First-principles data

monoclinic HZO [P21], C incorporated on the Hf sublattice, alloy with an ordered atomic arrangement; DD-RSH-CAM; nearest-neighbour C–O distance, charge state +1 1.26 angstrom; magnitude of the C displacement from its lattice site for defect charge +1 1.29 angstrom; nearest-neighbour C–O distance, charge state 0 1.26 angstrom; magnitude of the C displacement from its lattice site for defect charge 0 1.29 angstrom; nearest-neighbour C–O distance, charge state -2 1.29 angstrom; magnitude of the C displacement from its lattice site for defect charge -2 1.65 angstrom